Simulation summary

Task: estimate the DFT-r2SCAN result for Sc<sub>2</sub>MgPd<sub>2</sub>Zn<sub>2</sub> in C2/m.
Answer: hyperbolic window width 0.00 eV and mean imaginary part of the interband dielectric function from 800 to 2500 nm 39

Q: What does r²SCAN+rVV10 give for RbHgI<sub>6</sub> in C2/m?
A: The N(E<sub>F</sub>) with SOC is 0.11 per eV per atom.